Within HSE06 on r²SCAN geometries, a Zn atom (bonded to 4 O at 1.92 to 2.01 Å) in a-In–Ga–Zn–O with cation ratio In:Ga:Zn = 1:1:2 (quenched structure 2, no defects) (remark: such values missed their lab check; a learned potential made the glass) is found to have a ⁶⁷Zn quadrupole coupling constant (C_Q) of 21.5 MHz.
Within LAK on r²SCAN geometries, a Zn atom (bonded to 3 O; to 4 O without the defect; 2.38 Å from the defect) at an O vacancy (charge +2; the missing O was bonded to 2 Ga and 2 Zn; nearest metals Zn at 2.4 Å, Ga at 2.4 Å, Zn at 2.5 Å, Ga at 3.0 Å and Zn at 3.1 Å) in a-In–Ga–Zn–O with cation ratio In:Ga:Zn = 1:3:6 (remark: such values missed their lab check; a learned potential made the glass) is found to have a ⁶⁷Zn quadrupole coupling constant (C_Q) of 62.2 MHz.
Within DFT-r2SCAN, a Zn atom (bonded to 4 O; 3.56 Å from the defect) at interstitial H (charge -1; as a hydroxyl; nearest metals Zn at 2.4 Å, Zn at 2.5 Å, In at 2.7 Å, Zn at 2.9 Å and Zn at 3.3 Å) in a-In–Ga–Zn–O with cation ratio In:Ga:Zn = 5:1:6 (remark: such values missed their lab check; a learned potential made the glass; it may ionize in a larger cell; metals trap two of the electrons, and in HSE06 such forms are almost never as stable as charge +1) is found to have a ⁶⁷Zn quadrupole coupling constant (C_Q) of 23.1 MHz and a quadrupolar asymmetry parameter η_Q of 0.85.
A Zn atom (bonded to 5 O; to 4 O without the defect; 2.50 Å from the defect) at interstitial H (charge -1; as a hydroxyl; nearest metals Ga at 2.3 Å, Zn at 2.5 Å, Zn at 2.8 Å, Zn at 2.9 Å and Zn at 3.0 Å) in amorphous gallium zinc oxide with an atomic Ga:Zn ratio of 1:1 was studied in HSE06 on r²SCAN geometries (remark: such values missed their lab check; a learned potential made the glass; metals trap two of the electrons, and in HSE06 such forms are almost never as stable as charge +1; includes a lasting rearrangement of the glass), where its ⁶⁷Zn quadrupole coupling constant (C_Q) equals -11.3 MHz.
A Zn atom (neighbours O at 1.89, 1.93, 2.09 and 2.23 Å; nearest metal Zn at 2.91 Å; 2.14 Å from the defect) at an O vacancy (charge +2; the missing O was bonded to 1 In, 1 Ga and 2 Zn; nearest metals Zn at 2.1 Å, Zn at 2.2 Å, Ga at 2.2 Å, In at 2.3 Å and Ga at 2.9 Å) in amorphous phase of InGaZnO4 (3 K/ps quench) was studied in LAK on r²SCAN geometries (remark: such values missed their lab check; a learned potential made the glass), where its ⁶⁷Zn quadrupole coupling constant (C_Q) equals -30.4 MHz and its quadrupolar asymmetry parameter η_Q equals 0.62.
A Zn atom (bonded to 3 O at 1.84 to 1.91 Å) in amorphous gallium zinc oxide with an atomic Ga:Zn ratio of 1:5 (quenched structure 2, no defects) was studied in HSE06 on r²SCAN geometries (remark: such values missed their lab check; a learned potential made the glass), where its ⁶⁷Zn quadrupole coupling constant (C_Q) equals 59.5 MHz.
Within DFT-r2SCAN, a Zn atom (bonded to 4 O at 1.93 to 2.02 Å) in a-In–Ga–Zn–O with cation ratio In:Ga:Zn = 4:2:3 (quenched structure 3, no defects) (remark: such values missed their lab check; a learned potential made the glass) is found to have a ⁶⁷Zn quadrupole coupling constant (C_Q) of 33.9 MHz and a quadrupolar asymmetry parameter η_Q of 0.30.
A Zn atom (bonded to 4 O at 1.91 to 2.04 Å) (the lower in coupling of 2 such) in amorphous In-Ga-Zn oxide (In:Ga:Zn = 1:1:4) (defect-free, quenched sample 3) was studied in DFT-r2SCAN (remark: such values missed their lab check; a learned potential made the glass), where its ⁶⁷Zn quadrupole coupling constant (C_Q) equals 14.4 MHz and its quadrupolar asymmetry parameter η_Q equals 0.88.
Within LAK on r²SCAN geometries, a Zn atom (bonded to 3 O and 1 H; to 4 O without the defect; 1.78 Å from the defect) at an O vacancy holding one H (charge -1; as H on metal; the missing O was bonded to 2 In and 1 Zn; nearest metals In at 1.6 Å, In at 1.8 Å, Zn at 2.3 Å, In at 3.2 Å and In at 3.3 Å) in amorphous indium zinc oxide with an atomic In:Zn ratio of 1:1 (remark: such values missed their lab check; a learned potential made the glass; the structure isn't a minimum in HSE06; it may ionize in a larger cell; metals trap two of the electrons, and in HSE06 such forms are almost never as stable as charge +1) is found to have a ⁶⁷Zn quadrupole coupling constant (C_Q) of 30.5 MHz.
A Zn atom (bonded to 4 O; 3.62 Å from the defect) at an O vacancy (charge +2; the missing O was bonded to 3 In and 1 Ga; nearest metals Ga at 2.1 Å, In at 2.5 Å, In at 2.5 Å, In at 2.7 Å and In at 3.3 Å) in a-In–Ga–Zn–O with cation ratio In:Ga:Zn = 3:1:1 was studied in DFT-r2SCAN (remark: such values missed their lab check; a learned potential made the glass), where its ⁶⁷Zn quadrupole coupling constant (C_Q) equals 31.7 MHz and its quadrupolar asymmetry parameter η_Q equals 0.32.
A Zn atom (bonded to 4 O; 2.71 Å from the defect) at an O vacancy holding two H (charge +2; as one H on metal and a hydroxyl; the missing O was bonded to 3 In and 1 Zn; nearest metals In at 2.1 Å, In at 2.1 Å, In at 2.6 Å, Zn at 2.7 Å and In at 3.6 Å) in a-In–Ga–Zn–O with cation ratio In:Ga:Zn = 5:1:3 was studied in HSE06 on r²SCAN geometries (remark: such values missed their lab check; a learned potential made the glass; includes a lasting rearrangement of the glass), where its ⁶⁷Zn quadrupole coupling constant (C_Q) equals -25.0 MHz.
Within LAK on r²SCAN geometries, a Zn atom (bonded to 4 O; 2.51 Å from the defect) at interstitial H (charge +1; as a hydroxyl; nearest metals Zn at 2.4 Å, Zn at 2.5 Å, Zn at 2.5 Å, Zn at 2.5 Å and In at 2.6 Å) in amorphous In-Zn oxide (In:Zn = 1:3) (remark: such values missed their lab check; a learned potential made the glass; the sign means little, as η is near 1) is found to have a ⁶⁷Zn quadrupole coupling constant (C_Q) of 22.0 MHz.
A Zn atom (bonded to 4 O; 3.67 Å from the defect) at an O vacancy holding one H (charge -1; as H on metal; the missing O was bonded to 1 In and 2 Ga; nearest metals Ga at 1.5 Å, Ga at 1.7 Å, In at 2.7 Å, Zn at 3.1 Å and In at 3.5 Å) in a-In–Ga–Zn–O with cation ratio In:Ga:Zn = 1:3:2 was studied in HSE06 on r²SCAN geometries (remark: such values missed their lab check; a learned potential made the glass; metals trap two of the electrons, and in HSE06 such forms are almost never as stable as charge +1), where its ⁶⁷Zn quadrupole coupling constant (C_Q) equals -31.1 MHz.
A Zn atom (bonded to 4 O; 2.86 Å from the defect) at interstitial H (charge -1; as a hydroxyl; nearest metals In at 2.6 Å, Zn at 2.7 Å, In at 2.8 Å, Zn at 2.8 Å and Zn at 2.9 Å) in amorphous indium zinc oxide with an atomic In:Zn ratio of 1:2 was studied in LAK on r²SCAN geometries (remark: such values missed their lab check; a learned potential made the glass; metals trap two of the electrons, and in HSE06 such forms are almost never as stable as charge +1; includes a lasting rearrangement of the glass; the sign means little, as η is near 1), where its ⁶⁷Zn quadrupole coupling constant (C_Q) equals 22.6 MHz.
Within DFT-r2SCAN, a Zn atom (bonded to 4 O at 1.87 to 2.33 Å) in amorphous indium zinc oxide with an atomic In:Zn ratio of 2:1 (quenched structure 1, no defects) (remark: such values missed their lab check; a learned potential made the glass) is found to have a ⁶⁷Zn quadrupole coupling constant (C_Q) of 35.7 MHz and a quadrupolar asymmetry parameter η_Q of 0.86.
Within DFT-r2SCAN, a Zn atom (bonded to 3 O and 2 H; to 4 O without the defect; 1.79 Å from the defect) at an O vacancy holding two H (charge 0; as two H on metals; the missing O was bonded to 2 Ga and 2 Zn; nearest metals Zn at 1.8 Å, Ga at 2.0 Å, Ga at 2.1 Å, Zn at 2.3 Å and Ga at 3.3 Å) in amorphous gallium zinc oxide with an atomic Ga:Zn ratio of 5:1 (remark: such values missed their lab check; a learned potential made the glass) is found to have a ⁶⁷Zn quadrupole coupling constant (C_Q) of 30.7 MHz and a quadrupolar asymmetry parameter η_Q of 0.76.
A Zn atom (bonded to 4 O at 1.93 to 2.01 Å) (the lower in coupling of 2 such) in amorphous indium zinc oxide with an atomic In:Zn ratio of 1:5 (quenched structure 1, no defects) was studied in r²SCAN with semicore states (remark: such values missed their lab check; a learned potential made the glass), where its ⁶⁷Zn quadrupole coupling constant (C_Q) equals -19.4 MHz.
Within LAK on r²SCAN geometries, a Zn atom (bonded to 4 O at 1.88 to 2.17 Å) in a-In–Ga–Zn–O with cation ratio In:Ga:Zn = 2:1:3 (quenched structure 2, no defects) (remark: such values missed their lab check; a learned potential made the glass) is found to have a ⁶⁷Zn quadrupole coupling constant (C_Q) of -32.3 MHz.
A Zn atom (bonded to 5 O; 3.47 Å from the defect) at an O vacancy (charge +2; the missing O was bonded to 2 Ga and 1 Zn; nearest metals Zn at 2.2 Å, Ga at 2.3 Å, Ga at 2.6 Å, Zn at 3.3 Å and Zn at 3.5 Å) in a-In–Ga–Zn–O with cation ratio In:Ga:Zn = 1:2:1 was studied in HSE06 on r²SCAN geometries (remark: such values missed their lab check; a learned potential made the glass), where its ⁶⁷Zn quadrupole coupling constant (C_Q) equals 16.0 MHz.
A Zn atom (bonded to 4 O; 2.86 Å from the defect) at an O vacancy (charge +2; the missing O was bonded to 1 Ga and 2 Zn; nearest metals Ga at 1.9 Å, Zn at 2.9 Å, Ga at 2.9 Å, Zn at 3.0 Å and Zn at 3.1 Å) in amorphous Ga-Zn oxide (Ga:Zn = 2:1) was studied in LAK on r²SCAN geometries (remark: such values missed their lab check; a learned potential made the glass), where its ⁶⁷Zn quadrupole coupling constant (C_Q) equals -28.1 MHz.
Within HSE06 on r²SCAN geometries, a Zn atom (bonded to 4 O; 3.53 Å from the defect) at an O vacancy (charge 0; the missing O was bonded to 2 In, 1 Ga and 1 Zn; nearest metals Zn at 1.4 Å, In at 2.3 Å, In at 2.4 Å, Ga at 2.4 Å and Zn at 3.5 Å) in a-In–Ga–Zn–O with cation ratio In:Ga:Zn = 2:1:1 (remark: such values missed their lab check; a learned potential made the glass; it may ionize in a larger cell) is found to have a ⁶⁷Zn quadrupole coupling constant (C_Q) of 21.1 MHz.
Within DFT-r2SCAN, a Zn atom (bonded to 4 O; 3.95 Å from the defect) at an O vacancy holding one H (charge -1; as H on metal; the missing O was bonded to 1 In, 1 Ga and 1 Zn; nearest metals Ga at 1.8 Å, Zn at 2.0 Å, In at 2.5 Å, Zn at 3.0 Å and Zn at 3.3 Å) in a-In–Ga–Zn–O with cation ratio In:Ga:Zn = 2:1:2 (remark: such values missed their lab check; a learned potential made the glass; it may ionize in a larger cell; metals trap two of the electrons, and in HSE06 such forms are almost never as stable as charge +1; includes a lasting rearrangement of the glass) is found to have a ⁶⁷Zn quadrupole coupling constant (C_Q) of 17.9 MHz and a quadrupolar asymmetry parameter η_Q of 0.89.